Calculations on triclinic TiCCl4F4 [P-1] with r²SCAN+rVV10 yield a cell volume per atom of 19.1 A^3/atom.
Calculations on monoclinic MnVO4 [P2/c] with r²SCAN yield a density of 4.98 g/cm^3, an E_coh per atom of 5.52 eV/atom and a D(E_F) of 0.251 per eV per atom.
With HSE, we obtain for monoclinic Ba2VSeS4 [C2/m] a theoretical VBM–CBM gap of 1.57 eV.
With HSEsol, we obtain for Na3TaSe4 [I-43m] a net spin moment of 0.00 μ_B/atom.